Calculated properties

When a two-dimensional crystal of molybdenum disulfide (biaxial strain ε∥ = -1.6%) is calculated with PET-OMAD-S (machine-learned potential) (remark: without LO-TO splitting), the highest phonon wavenumber at q = 0 (without LO–TO splitting) is 469 cm^-1.
When Pt2Pd2GeSi3 (space group #6) is calculated with PET-OMat-S (machine-learned potential) (remark: without LO-TO splitting), the highest phonon wavenumber at q = 0 (without LO–TO splitting) is 374 cm^-1.